First-principles data

According to HSE06, a (100)-oriented surface of RbO4Br (Pnma) (9.4 Å film) has a surface energy σ of 0.15 J/m².

According to WC, the (100) surface of W2Al5 (P4/mbm) (13.7 Å film) (remark: doubtful: it includes the strain energy of another functional's geometry) has a surface energy σ of 2.22 J/m².

According to SevenNet-l3i5 (machine-learned potential), the (101) surface of SrRh2As2 (I4/mmm) (7.6 Å film) has a surface energy σ of 0.56 J/m².

At the r2SCAN level, the (100) surface of ZrV2B2 (I4/mmm) (10.2 Å film) (remark: doubtful: it includes the strain energy of another functional's geometry) shows a surface energy σ of 3.21 J/m².

According to r2SCAN, a (11-20)-oriented surface of Sc2SbTe (P6_3/mmc) (8.2 Å film) has a surface energy σ of 0.91 J/m².

At the r2SCAN+D3(BJ)-ATM level, a (110)-oriented surface of VInF3 (C2/m) (11.1 Å film) (remark: doubtful: it includes the strain energy of another functional's geometry) shows a surface energy σ of 0.43 J/m².

At the PBEsol level, a (10-11)-oriented surface of Y4Rh2Au (R-3m) (12.4 Å film) shows a surface energy σ of 1.29 J/m².

At the SevenNet-0 (machine-learned potential) level, a (10-10)-oriented surface of Au5CuSn6 (P-31m) (6.4 Å film) shows a surface energy σ of 0.36 J/m².

At the HSE06 level, a (100)-oriented surface of K2CdGeSe4 (I-42m) (11.9 Å film) shows a surface energy σ of 0.19 J/m².

At the MS-PBEl level, a (001)-oriented surface of Ti3Cr2N5 (Immm) (7.3 Å film) (remark: doubtful: it includes the strain energy of another functional's geometry) shows a surface energy σ of 2.68 J/m².

At the PBEsol+D4 level, the (100) surface of UO3 (P212121) (13.0 Å film) (remark: doubtful: it includes the strain energy of another functional's geometry) shows a surface energy σ of 0.87 J/m².

According to HSE06, a (100)-oriented surface of Ni3Sn (I4/mmm) (7.5 Å film) (remark: doubtful: it includes the strain energy of another functional's geometry) has a surface energy σ of 1.85 J/m².

According to PET-OMat-S (machine-learned potential), a (100)-oriented surface of LaRh2Si2N (I4/mmm) (4.0 Å film) has a surface energy σ of 1.49 J/m².

According to PBEsol, a (11-20)-oriented surface of HfCuZn (P-6m2) (6.4 Å film) has a surface energy σ of 1.97 J/m².

According to r2SCAN, a (001)-oriented surface of W6Ag (C2/m) (10.5 Å film) has a surface energy σ of 4.33 J/m².

According to LDA, the (11-20) surface of InSiO3 (P-31m) (7.1 Å film) (remark: doubtful: it includes the strain energy of another functional's geometry) has a surface energy σ of 1.29 J/m².

At the r2SCAN+SOC level, the (100) surface of HfZr2N (Cmc21) (4.8 Å film) (remark: doubtful: it includes the strain energy of another functional's geometry) shows a surface energy σ of 2.14 J/m².

According to WC, the (11-20) surface of ScSH (P-6m2) (5.2 Å film) has a surface energy σ of 1.52 J/m².

According to HISS+SOC, a (0001)-oriented surface of Rh3Ga2Al2 (R-3m) (20.2 Å film) (remark: doubtful: it includes the strain energy of another functional's geometry) has a surface energy σ of 1.34 J/m².

According to r2SCAN, the (11-20) surface of HgZn3Se4 (P3m1) (4.1 Å film) has a surface energy σ of 0.24 J/m².

According to PBEsol, a (100)-oriented surface of UPTe (I4/mmm) (8.0 Å film) has a surface energy σ of 1.00 J/m².

At the r2SCAN level, a (10-10)-oriented surface of Sc3Pt2 (P-3m1) (3.9 Å film) shows a surface energy σ of 1.80 J/m².

At the LDA level, a (11-20)-oriented surface of MgZnIn (P-6m2) (13.9 Å film) (remark: doubtful: it includes the strain energy of another functional's geometry) shows a surface energy σ of 0.78 J/m².

According to PBEsol, the (11-20) surface of In2Al2N3P (P3m1) (8.5 Å film) has a surface energy σ of 0.50 J/m².

According to r2SCAN, a (101)-oriented surface of Ba3Sr4 (I4/mmm) (9.5 Å film) has a surface energy σ of 0.37 J/m².

According to rMS-RPBEl, the (110) surface of YAlC (Cmcm) (6.5 Å film) (remark: doubtful: it includes the strain energy of another functional's geometry) has a surface energy σ of 1.80 J/m².

According to r2SCAN+D3(BJ)-ATM, a (100)-oriented surface of indium tantalate (Cmmm) (16.9 Å film) has a surface energy σ of 2.51 J/m².

At the HSE06 level, the (110) surface of MgPt2Al (P4/mmm) (10.2 Å film) (remark: doubtful: it includes the strain energy of another functional's geometry) shows a surface energy σ of 1.56 J/m².

According to PET-OMat-S (machine-learned potential), a (001)-oriented surface of SrPtIn (P2_13) (10.5 Å film) has a surface energy σ of 0.64 J/m².

Measurements on Ni (Fm-3m) find a mean surface energy of 1.86 J/m² (in ultra high vacuum or helium). According to PET-OMat-S (machine-learned potential), a (311)-oriented surface of gamma-nickel (11.5 Å film) has a surface energy σ of 2.46 J/m².

According to PET-OMat-S (machine-learned potential), the (11-20) surface of KN3 (R-3m) (10.3 Å film) has a surface energy σ of 0.17 J/m².

At the PET-MAD-S 1.6 (machine-learned potential) level, a (110)-oriented surface of TaCu2Zn3 (P4/mmm) (6.0 Å film) shows a surface energy σ of 1.81 J/m².